Calculated properties

r²SCAN+rVV10 predicts that diamond(111), with one H on each top C atom, after adsorbing 4.6 H per nm² (surface area of 0.88 nm² per cell) (remark: a rebuilt layer, which a real surface needn't reach; from a provisional projection) has an initial (pre-modification) average ICOHP of the surviving C–C back bonds of a lifted surface C that gains 1 H from the added atoms of -10.78 eV and a modified-surface mean ICOHP for the intact backbonds to C at a lifted surface C atom that binds 1 of the introduced H atoms of -17.37 eV.